With r²SCAN, we obtain for a 2D slab of Sb<sub>6</sub>S<sub>4</sub>Te<sub>5</sub> (remark: doubtful) a conduction band minimum below the vacuum level of 4.4 eV.

With rVV10, we obtain for a sheet of SbTeBr in P3m1 (3 layers) a cleavage energy E<sub>cl</sub> of 0.5 J/m^2.

With r²SCAN, we obtain for La5GaAl2 in I4/mcm a N(E) within ~0.4 eV of E<sub>F</sub> of 0.964 states/eV per atom.

Calculations on the (11-20) surface of Sc2SbSe in P-6m2 (5.9 Å film) with GGA-PBEsol yield an E<sub>vac</sub> − E<sub>F</sub> of 3.9 eV.

With OFR2, we obtain for YZr5Zn6 in Immm a N(E) within ~0.4 eV of E<sub>F</sub> of 0.709 states/eV per atom.

With HSE, we obtain for neutral In on the Al site (In<sub>Al</sub>) (site 1 of 2) in Al<sub>2</sub>Ga<sub>5</sub>InSb<sub>8</sub> in P1 (calculated in a cell of 32 atoms) a calculated width of the largest electronic gap close to E<sub>F</sub> of 0.506 eV and a calculated energy gap between occupied and unoccupied states of 0.506 eV.

With HSE, we obtain for a (1 0 0)-oriented Ac<sub>2</sub>SrS<sub>2</sub>H<sub>4</sub> surface in I4/mmm (film 8.3 angstroms in thickness) a surface energy of 0.8 J/m^2.

With GGA-PBEsol, we obtain for Te substituting for Sb in Ga5As3Sb2 in Cm (1 in 6) (remark: doubtful) a ΔE<sub>sub</sub> of 0.3 eV.

With GGA-PBEsol, we obtain for a neutral In vacancy (V<sub>In</sub>) (site 2 of 2) in In<sub>3</sub>Sc<sub>4</sub>YN<sub>8</sub> in P2/m (32-atom supercell, elemental reference states) (remark: doubtful) a formation energy of 5.1 eV.

Calculations on Pb substituting for In (Pb<sub>In</sub>) (8-fold site) in In<sub>3</sub>Zn<sub>8</sub>La<sub>3</sub> in C2/m (on 1 of 6 sublattice sites) with HSE yield a ΔE<sub>sub</sub> of 0.2 eV.

Calculations on cubic double perovskite NbCrSr<sub>2</sub>O<sub>6</sub> with MACE-MPA-0 (machine-learned potential) (remark: not the ground state) yield a volume per atom of 13 Å³/atom.

Calculations on the (11-20) surface of MnSe in P63/mmc (5.6 Å film) with HISS (remark: not the ground state) yield a largest on-site spin moment of 4.436 Bohr magnetons.

With r²SCAN, we obtain for AlIn4GaP4As2 in Cm a conduction-band effective mass of 0.09 m_0.

With r2SCAN+D3(BJ)-ATM, we obtain for Cl substituting for S (Cl<sub>S</sub>) (site 2 of 6) in ScAs<sub>3</sub>S<sub>6</sub> in P2<sub>1</sub>/m (on 1 of 24 sublattice sites) a calculated width of the largest electronic gap close to E<sub>F</sub> of 0.723 eV and a calculated energy gap between occupied and unoccupied states of 0.000 eV.

Calculations on Hg<sub>3</sub>CdS<sub>4</sub> in Pm-3m with WC (remark: doubtful: the cell and its end members may not have kept one structure) yield an energy of mixing ΔE<sub>mix</sub> (reference states: CdS and HgS, both in space group Fm-3m) of 4.016 meV atom⁻¹.

With r²SCAN, we obtain for a (11-20)-oriented GaZn<sub>2</sub>Sc<sub>3</sub> surface in P-3m1 (film 4.7 angstroms in thickness) a N(E) within ~0.2 eV of E<sub>F</sub> of 1.205 states/eV per atom.